PBEsol run on monoclinic HfZr2PdNi3P4 (#6) finished: density of states within about 0.4 eV of the Fermi energy = 0.343 states/eV per atom